[LAK on r2SCAN geometries] amorphous In-Ga oxide (In:Ga = 2:1), O atom (bonded to 3 In at 2.05 to 2.10 Å), defect-free, quenched sample 6 (remark: such values missed their lab check; a learned potential made the glass): nuclear quadrupole coupling constant C_Q of ¹⁷O = 3.86 MHz
[rev-vdW-DF2//r2SCAN+rVV10] hydroxylated monoclinic-phase HfO₂ (001), bridging OH site density 7.6 per nm², reaction O-H* + Ta(NMe2)5 → O-Ta(NMe2)4* + HNMe2 (first ligand exchange), 1.06 nm² simulation cell (remark: not checked against measurements): adsorption energy of the reactant before it reacts (negative values mean binding) = -0.91 eV, net reaction energy including product desorption, from separated reactants to separated products = -0.68 eV, E_rxn at the most stable site found (separated products vs. separated reactants) = -1.17 eV, reaction energy from separated reactants to adsorbed products, before desorption = -0.77 eV, desorption energy of the volatile product = 0.09 eV